Simulation summary

* aqueous [Cu(NH3)2(H2O)4]²⁺, octahedral, doublet: ωB97M-V/SMD//B3LYP-D4 with no outer waters Wiberg bond order from Cu to ammonia 0.27, lowest Wiberg bond order from Cu to water 0.09, highest Wiberg bond order from Cu to water 0.11
* aqueous-phase [Cu(NH3)4]+, tetrahedral geometry, singlet state: ωB97M-V/SMD//B3LYP-D4 with no outer waters Wiberg bond order from Cu to ammonia 0.14